| formula | space group | lab value | theory | vt (polycrystal) [km/s] | Debye temperature from elastic constants [K] |
|---|---|---|---|---|---|
| PbI2 (lead iodide) | Pnma, #62 | PbI2 (CdI2 type, P-3m1): transverse speed of sound 1.03 km/s (298 K, Hill average of single-crystal elastic constants, Brillouin scattering), Debye temperature 99.4 K (298 K, from elastic constants, Hill average from single-crystal constants, Brillouin scattering) | r²SCAN | 0.859 | 80.20 |
| RbKC2 (rubidium potassium carbide) | P-1, #2 | - | PET-OMAD-S (machine-learned potential) | 1.768 | 196.5 |
| Hg2SnSiP4 | Aem2, #39 | - | PET-MAD-S 1.6+D3(BJ) (machine-learned potential) | 2.330 | 272.8 |
| InAl5As3Sb3 | P3m1, #156 | - | PBEsol | 2.681 | 296.4 |